Computed values

formula, case, method, remark, result
a-In-Ga-O (cation ratio In:Ga = 1:5), "Ga atom (bonded to 4 O; 3.87 Å from the defect) at an O vacancy holding one H (charge +1; as H on metal; the missing O was bonded to 3 Ga; nearest metals Ga at 1.5 Å, Ga at 1.9 Å, Ga at 3.4 Å, Ga at 3.6 Å and Ga at 3.6 Å)", LAK on r²SCAN geometries, such values missed their lab check; a learned potential made the glass; includes a lasting rearrangement of the glass, ⁷¹Ga quadrupolar coupling constant C_Q 21.8 MHz
clean (100) surface of TiN, "C atom (in C5H5Ni; bonded to H, 2 C and Ni; one of 5 alike) of reacted NiCp2 (split into C5H5Ni (on N) and C5H5 (on Ti)), adsorbed at a surface density of 0.86 × 10¹⁴ per cm²", RPBE ΔSCF on r²SCAN+rVV10 geometries, "its lab check passed, but had no case like this; other products may be lower", "C 1s binding energy (referenced to the Fermi level, calibrated to one measured line) 284.84 eV"
gallium on the hafnium site near the interface of a-HfO2 on a-InGaZnO4, "a-HfO2 side, 0.6 Å from interface 2, site with 8 O nearest neighbors", TASK, one site in one model; the glass itself may hold the carrier; involves a charge at which the stack's own anions bond to each other; the same calculation in HSE06 missed its lab check, thermodynamic transition level ε(+1/-1) relative to the valence band maximum of amorphous InGaZnO4 0.62 eV
orthorhombic-phase Hf0.5Zr0.5O2 with TiN(111) top and bottom electrodes, O atom (bonded to 2 Zr at 1.99 to 2.15 Å and 1 Ti at 2.09 Å; 3.0 Å from the defect's centre; 1.9 Å into the orthorhombic Hf0.5Zr0.5O2 from the electrode's outer plane that the polarization points towards) at interstitial H (1.8 Å into the orthorhombic Hf0.5Zr0.5O2 from the electrode's outer plane that the polarization points towards) in a stack, PBEsol ΔSCF on r²SCAN geometries, atoms' shifts narrowly missed their lab check; one small model of the interface; the stack's own moments are left out, "E_B(O 1s, with defect) − E_B(O 1s, same atom without defect) -0.52 eV; O 1s ΔBE, initial-state part (with defect minus without, same atom) -0.59 eV; screening part of the defect-induced O 1s core-level shift (same atom, with vs. without the defect) 0.07 eV"
C₃≡Si• defect near the nitrided SiO2/4H-SiC interface on the (0001) and (000-1) faces, "0.7 Å into the 4H-SiC from interface 1, the Si face, (0001), of 4H-SiC against nitrided SiO2, total charge 0, reaction: Si-H + HF → Si-F + H2", HISS, one path at one site in one model; the products have a lower arrangement; not checked against measurements, final-state energy relative to the isolated neutral passivated site and gas-phase HF -0.87 eV
the aqueous reaction H2O + H10Si5 (SMILES [SiH2]1[SiH2][SiH2][SiH2][SiH2]1) → SiH2(OH)(SiH2SiH2SiH2SiH3), "undissociated molecules at 1 mol/L in pure water, no explicit solvent", LC-ωPBE-D3(BJ)/SMD//B3LYP-D4, checked against only a few measurements, ΔG at 25 °C -42.1 kJ mol⁻¹
amorphous Ga-Zn oxide (Ga:Zn = 2:1), "O atom (bonded to 3 Ga; 2.45 Å from the defect) at an O vacancy holding one H (charge -1; as H on metal; the missing O was bonded to 2 Ga and 2 Zn; nearest metals Ga at 1.6 Å, Ga at 2.1 Å, Zn at 2.4 Å, Zn at 3.3 Å and Zn at 3.4 Å)", DFT (r2SCAN), "not checked against measurements; a learned potential made the glass; metals trap two of the electrons; includes a lasting rearrangement of the glass; without the cell's charged background, about 0.2 eV higher per unit of positive charge; with the core hole its sign may differ", initial-state O 1s binding energy relative to the average for oxygen in the defect-free film -0.46 eV; change in the atom's initial-state O 1s binding energy on introducing the defect 0.23 eV
Si–N bond scission by NH4⁺/HF2⁻ in water for the Si(NHSiH3)(OH)2-NHSiH3 cluster model of silicon nitride, "3 additional explicit water molecules, 1 M preassociated etchant, associative pathway", PBE0-D3(BJ)/SMD//B3LYP-D4, this method missed its lab check; the change with temperature is unreliable; ωB97M-V's Si-N barriers are far below those from measured etch rates, log10(k_Eyring/s⁻¹) per bond at 80 °C with 1 mol/L pre-associated etchant 3.6